Calculated properties

r2SCAN run on TmTa₃C₄ (Cmmm, No. 65) finished: photon-energy span of the hyperbolic band = 0.00 eV, metric chroma (C*) = 8, L* = 62.2, redness (a*) = 3, colour coordinate b* = -8, lowest of the three principal plasma energies = 5.35 eV